trivalent silicon defect bonded to three oxygen atoms near the SiO₂/Si(001) interface in model 3, 3.6 Å into the amorphous SiO2 from interface 2, total charge 0, reaction: Si-H + HCl → Si-Cl + H2 | RPBE (remark: one path at one site in one model; not checked against measurements) | forward barrier: 1.48 eV | reverse barrier: 1.86 eV | reaction energy (final less initial state): -0.38 eV
a C dangling bond (backed by three Si, a C adatom over a second-layer C) near the interface of SiO2 on the polar faces of 4H-SiC, 0.5 Å into the amorphous SiO2 from interface 1, the Si face, (0001), of 4H-SiC against SiO2, total charge 0, reaction: among the atoms of C• + H2O, a step that breaks Si-C and O-H and forms C-H | RPBE (remark: one path at one site in one model; a more direct path may be much lower; the start is hardly a minimum; not checked against measurements) | forward barrier: 0.00 eV
a regular Si-Si bond near the interface of SiO2 on relaxed Si0.5Ge0.5(001), 0.7 Å into the Si0.5Ge0.5 from interface 2, total charge 0, reaction: Si-Si + H2O → Si-OH + H-Si | HISS (remark: one path at one site in one model; not checked against measurements) | forward barrier: 2.10 eV | reverse barrier: 1.84 eV | reaction energy (final less initial state): 0.26 eV
Ga DB backed by three N atoms near the interface of Si₃N₄ with the polar faces of GaN, 0.6 Å into the GaN from interface 1, the Ga face, (0001), of GaN against Si3N4, total charge 0, reaction: Ga• + HF → Ga-F + H | r²SCAN (remark: one path at one site in one model; the released atom ends up bonded, not free; an end point may not be fully relaxed; more than one step, with one saddle converged; not checked against measurements) | forward barrier: 0.05 eV
a Ge dangling bond (backed by two Si and one Ge) near the interface of SiO2 on relaxed Si0.25Ge0.75(001), 0.9 Å into the Si0.25Ge0.75 from interface 1, total charge 0, reaction: Ge-H + H2O → Ge-OH + H2 | r2SCAN+rVV10 (remark: one path at one site in one model; an end point may not be fully relaxed; the reactants have a lower arrangement; not checked against measurements) | forward barrier: 1.78 eV
near-interface Ge dangling bond with three Ge–Si back bonds in the SiO₂/unstrained Si₀.₇₅Ge₀.₂₅(001) system, 0.5 Å into the Si0.75Ge0.25 from interface 2, total charge 0, reaction: Ge• + H2O → Ge-OH + H | LC-ωPBE (remark: one path at one site in one model; the released atom ends up bonded, not free; an end point may not be fully relaxed; the path dips below its start; the reactants have a lower arrangement; not checked against measurements) | forward barrier: 1.01 eV | reaction energy (final less initial state): 0.10 eV
O-vacancy defect near the HfO₂(100) (orthorhombic)/SiO₂ (amorphous) interface, 0.6 Å into the amorphous SiO2 from interface 1, total charge +1, reaction: H in the O vacancy → the vacancy + H on a nearby anion | HSE (remark: one path at one site in one model; not checked against measurements) | forward barrier: 2.29 eV | reverse barrier: 0.46 eV | reaction energy (final less initial state): 1.83 eV
unsaturated Si bond on an Si atom bonded to one Ge, one O and one Si near the interface of HfO₂/SiO₂ on Si₀.₅Ge₀.₅(001) with the in-plane lattice constant of Si, 0.4 Å into the Si0.5Ge0.5 from interface 4, the lower (001) face of Si0.5Ge0.5 against SiO2, total charge 0, reaction: Si• + H2O → Si-OH + H | r2SCAN+rVV10 (remark: one path at one site in one model; the released atom ends up bonded, not free; more than one step, with one saddle converged; not checked against measurements) | forward barrier: 1.39 eV | reverse barrier: 1.59 eV